r2SCAN meta-GGA run on MgTiCuIn (P4mm, tetragonal) finished: log moment slope with log volume = 0.61, hydrostatic bulk modulus = 81.0 GPa
r2SCAN+U run on AgMnO3 (Cmmm) finished: log moment slope with log volume = 1.29, hydrostatic bulk modulus = 166 GPa